DFT-HSE06 predicts that Ti on Al's site next to Zr on Al's site in wurtzite AlN (P63mc) (in its lowest form at each charge) (remark: not checked against measurements) has a (+/0) defect level above the top of the valence band of 4.07 eV, a pressure coefficient of the energy separation from the VBM up to the (+1/0) level of 2 meV/GPa and a d(EC − ET)/dp, +1/0 level of 42 meV/GPa.

r2SCAN with HSE06 band edges predicts that a P interstitial (Pᵢ) in Si₂CN₄ (silicon carbodiimide nitride) (Aea2) (remark: a lower state may be missing; an unsure finite-size correction; the carriers may be the host's own; a charge may not be stable; the host's gap may be too narrow) has a (2-/3-) defect level above the top of the valence band of 5.00 eV and a (2-/3-) defect level below the bottom of the conduction band of 0.77 eV.